DFT results

Compound; Case; Theory; ¹⁷O isotropic hyperfine coupling constant [MHz]; Anisotropic part b of the ¹⁷O hyperfine interaction (A∥ = a_iso + 2b) [MHz]; Oxygen-17 quadrupole coupling constant (QCC) [MHz]; η; Integrated spin magnetization in the atom's Voronoi volume [electrons]; s-orbital spin population in the atom's PAW sphere [electrons]
alpha-quartz silicon dioxide; (N_O–Al_Si) defect complex, charge +1, spin 1/2, about C1 symmetry, nucleus: O with 1 N at 1.34 Å and 1 Si at 1.73 Å, 1.34 Å from the atom with the most spin; HSE06; -32.1; -48.7; -13.1; 0.44; 0.265; 0.005
monoclinic hafnium dioxide; Si_Hf, charge -1, spin 1/2, about C1 symmetry, nucleus: O with 3 Hf at 2.05 to 2.15 Å, 2.74 Å from the atom with the most spin; HSE06; -30.0; -2.96; -0.83; 0.45; 0.036; 0.003